First-principles data

Be$_2$GeSi$_5$As$_4$ in Cm, monoclinic
functional: r2SCAN meta-GGA
net moment: 0.00 μB/atom

Zr4CuC2 in P63/mmc
functional: r2SCAN meta-GGA
net moment: 0.00 μB/atom

Fe$_3$Pt in Pm$\bar{3}$n, cubic
functional: r2SCAN meta-GGA
net moment: 2.33 μB/atom
experiment: Fe3Pt (Cu3Au type, Pm-3m): saturation moment per atom 2.24 μB (0 K, ordered state)

KNaSi$_4$O$_9$ in P$\bar{1}$, triclinic
functional: r2SCAN meta-GGA
net moment: 0.00 μB/atom

Ir$_2$GeSb in P2$_1$/m, monoclinic
functional: r2SCAN meta-GGA
net moment: 0.00 μB/atom

ZrS$_3$ in P2$_1$/m, monoclinic
functional: r2SCAN+rVV10
net moment: 0.00 μB/atom

SrBiO3 in P21/c
functional: DFT (PBEsol)
net moment: 0.00 μB/atom

Ba$_3$Nb$_2$VO$_9$ in P$\bar{3}$m1, trigonal
functional: r2SCAN meta-GGA
net moment: 0.00 μB/atom

Li6Mo2Te3Se4 in P312
functional: r2SCAN+rVV10
net moment: 0.00 μB/atom

Ba2InO3Cl in P4/nmm
functional: r2SCAN+rVV10
net moment: 0.00 μB/atom

CrRhO3 in R3c
functional: HSE06 hybrid DFT
net moment: 0.60 μB/atom

Fe17Pt2 in Fmmm
functional: r2SCAN meta-GGA
net moment: 2.45 μB/atom

Cd$_2$BeSiO$_4$ in I$\bar{4}$2m, tetragonal
functional: DFT (PBEsol)
net moment: 0.00 μB/atom

LaPd$_4$Al in P4/mmm, tetragonal
functional: r2SCAN meta-GGA
net moment: 0.00 μB/atom

Ba23HfN8F24 in Cm
functional: r2SCANh
net moment: 0.00 μB/atom

Lu2Se3 in Ia-3
functional: r2SCAN meta-GGA
net moment: 0.00 μB/atom